{"formula": "NbRh3", "sg": "P63/mmc", "case": "r2SCAN structure", "xc": "r2SCAN + SOC", "mean Fermi velocity vF [×10⁵ m/s]": 5.36}
{"formula": "PdSn4", "sg": "No. 68", "case": "r2SCAN structure, axes c < a < b", "xc": "r2SCAN + SOC", "mean Fermi velocity vF [×10⁵ m/s]": 7.79}
{"formula": "CaBe2Ge2-type SrPd2Sb2", "case": "r2SCAN structure", "xc": "HSE06", "mean Fermi velocity vF [×10⁵ m/s]": 7.12}
{"formula": "ZrSi2-type hafnium digermanide", "case": "r2SCAN structure, axes c < a < b", "xc": "r2SCAN + SOC", "mean Fermi velocity vF [×10⁵ m/s]": 6.38}
{"formula": "LaIr2As2", "sg": "No. 129", "case": "r2SCAN structure", "xc": "PBEsol", "mean Fermi velocity vF [×10⁵ m/s]": 4.28}
{"formula": "NbNiGe", "sg": "No. 62", "case": "r2SCAN structure, axes b < a < c", "xc": "r2SCAN + SOC", "mean Fermi velocity vF [×10⁵ m/s]": 2.71}
{"formula": "SrRh2Ge2", "sg": "No. 139", "case": "r2SCAN structure", "xc": "r2SCAN", "mean Fermi velocity vF [×10⁵ m/s]": 7.08}
{"formula": "CsCl-type MgPd", "case": "r2SCAN structure", "xc": "r2SCAN + SOC", "remark": "the lattice has imaginary phonons at 295 K in one or more functionals", "mean Fermi velocity vF [×10⁵ m/s]": 9.80}
{"formula": "C15 NbBe2", "case": "r2SCAN structure", "xc": "r2SCAN + SOC", "mean Fermi velocity vF [×10⁵ m/s]": 3.33}
{"formula": "MgRh6As4", "sg": "P-6m2", "case": "r2SCAN structure", "xc": "r2SCAN + SOC", "mean Fermi velocity vF [×10⁵ m/s]": 3.18}
{"formula": "YPdAl", "sg": "No. 62", "case": "r2SCAN structure, axes b < a < c", "xc": "HSE06", "mean Fermi velocity vF [×10⁵ m/s]": 5.69}
{"formula": "Al3Ir", "sg": "No. 194", "case": "r2SCAN structure", "xc": "PBEsol", "mean Fermi velocity vF [×10⁵ m/s]": 6.44}
{"formula": "L10 PdZn", "case": "r2SCAN structure", "xc": "PBEsol", "mean Fermi velocity vF [×10⁵ m/s]": 11.7}
{"formula": "Mo3Pd2N", "sg": "P4132", "case": "r2SCAN structure", "xc": "r2SCAN + SOC", "mean Fermi velocity vF [×10⁵ m/s]": 2.31}
{"formula": "yttrium dodecaboride", "sg": "No. 225", "case": "r2SCAN structure", "xc": "PBEsol", "mean Fermi velocity vF [×10⁵ m/s]": 10.4}
{"formula": "cubic zirconium(II) hydride", "case": "r2SCAN structure", "xc": "r2SCAN", "remark": "the lattice has imaginary phonons at 295 K in one or more functionals", "mean Fermi velocity vF [×10⁵ m/s]": 2.90}
{"formula": "NbNiP", "sg": "No. 62", "case": "r2SCAN structure, axes b < a < c", "xc": "r2SCAN + SOC", "mean Fermi velocity vF [×10⁵ m/s]": 3.99}
{"formula": "IrPdB", "sg": "No. 43", "case": "r2SCAN structure, axes c < a < b", "xc": "r2SCAN + SOC", "mean Fermi velocity vF [×10⁵ m/s]": 3.50}
{"formula": "Pt3Ga7", "sg": "No. 229", "case": "r2SCAN structure", "xc": "r2SCAN + SOC", "mean Fermi velocity vF [×10⁵ m/s]": 8.20}
{"formula": "La3Al", "sg": "No. 221", "case": "r2SCAN structure", "xc": "PBEsol", "remark": "the lattice has imaginary phonons at 295 K in one or more functionals", "mean Fermi velocity vF [×10⁵ m/s]": 4.01}
{"formula": "CaAuAl", "sg": "No. 62", "case": "r2SCAN structure, axes b < a < c", "xc": "PBEsol", "mean Fermi velocity vF [×10⁵ m/s]": 6.19}
{"formula": "HfNi2Si2", "sg": "No. 139", "case": "r2SCAN structure", "xc": "PBEsol", "mean Fermi velocity vF [×10⁵ m/s]": 5.69}
{"formula": "beta-strontium disilicide", "case": "r2SCAN structure", "xc": "LAK", "mean Fermi velocity vF [×10⁵ m/s]": 6.69}
{"formula": "LuNiC2", "sg": "No. 38", "case": "r2SCAN structure, axes a < b < c", "xc": "PBEsol", "remark": "the lattice has imaginary phonons at 295 K in one or more functionals", "mean Fermi velocity vF [×10⁵ m/s]": 4.56}
{"formula": "rock-salt HfN", "sg": "Fm-3m", "case": "r2SCAN structure", "xc": "r2SCAN", "mean Fermi velocity vF [×10⁵ m/s]": 11.7}
{"formula": "La2Ni2I", "sg": "No. 187", "case": "r2SCAN structure", "xc": "r2SCAN", "remark": "without dispersion, so weakly bound layers or chains may lie too far apart", "mean Fermi velocity vF [×10⁵ m/s]": 2.74}
{"formula": "YPdGe", "sg": "No. 44", "case": "r2SCAN structure, axes a < c < b", "xc": "LAK", "mean Fermi velocity vF [×10⁵ m/s]": 4.94}
{"formula": "Sc6Pb5", "sg": "No. 72", "case": "r2SCAN structure, axes c < a < b", "xc": "PBEsol", "mean Fermi velocity vF [×10⁵ m/s]": 1.98}
{"formula": "MoRhP", "sg": "No. 62", "case": "r2SCAN structure, axes b < a < c", "xc": "LAK", "mean Fermi velocity vF [×10⁵ m/s]": 3.03}
{"formula": "Cu2HgSnTe4", "sg": "No. 121", "case": "r2SCAN structure", "xc": "r2SCAN", "remark": "without dispersion, so weakly bound layers or chains may lie too far apart; its Fermi surface is small, so slight doping could change this greatly; it has a gap, or nearly one, in some functional, so may be no metal", "mean Fermi velocity vF [×10⁵ m/s]": 3.48}
{"formula": "ZrPtAl", "sg": "No. 190", "case": "r2SCAN structure", "xc": "HSE06", "mean Fermi velocity vF [×10⁵ m/s]": 2.40}
{"formula": "Y5Si3", "sg": "No. 193", "case": "r2SCAN structure", "xc": "PBEsol", "mean Fermi velocity vF [×10⁵ m/s]": 2.44}